r²SCAN+rVV10 run on NbPdTe5 (space group No. 62) finished: shear modulus = 15.7 GPa, Young's modulus = 41.0 GPa, Poisson ratio = 0.31, density = 7.20 g/cm³, hydrostatic bulk modulus = 26.3 GPa, universal anisotropy index = 5.2
DFT-r2SCAN run on CsH2ClF8 (space group No. 2) finished: mean Bader charge (Cs) = 0.96 e, mean Bader charge (H) = 0.75 e, mean Bader charge (Cl) = 1.88 e, mean Bader charge (F) = -0.54 e
r²SCAN shifted to the HSE06 gap run on KCO2N5 (space group P21/c) finished: refractive index at long wavelengths = 1.69, electronic permittivity = 2.87, refractive index at 589 nm = 1.74, birefringence at long wavelengths = 0.436, birefringence at 589 nm = 0.494, Abbe number = 21
r²SCAN+rVV10 run on CsYScI6 (space group No. 5) finished: formation energy = -1.51 eV/atom
DFT-r2SCAN run on Ba2Zn2Al3 (space group No. 12) finished: interband ε2 (3 eV) = 13, interband ε2 (5 eV) = 4.5
DFT-r2SCAN run on WFe3 (space group Immm) finished: nearest neighbours (Fe–Fe) = 2.50 Å, nearest neighbours (W–Fe) = 2.54 Å
DFT-r2SCAN run on Pt7ZnGe2 (space group No. 139) finished: mean Bader charge (Pt) = -0.36 e, mean Bader charge (Zn) = 0.83 e, mean Bader charge (Ge) = 0.85 e
DFT-r2SCAN run on schreibersite (Fe2NiP) finished: elastic constant (C16) = 8.8 GPa